Simulation summary

1. Cd-doped polar orthorhombic Hf0.5Zr0.5O2 (Pca2₁) with Cd on 6.25% of cation sites and charge-compensating vacancies on 3.12% of O sites, zero stress, one Hf15Zr15Cd2O62 special quasirandom structure (SQS): r2SCAN+rVV10 mean Bader charge of Cd 1.32 e, mean Bader charge of Hf 2.72 e, mean Bader charge of Zr 2.69 e, mean Bader charge of O -1.35 e
2. random zinc-blende Cd0.25Zn0.75Te alloy: r²SCAN mean Bader charge of Cd 0.60 e, mean Bader charge of Zn 0.61 e, mean Bader charge of Te -0.61 e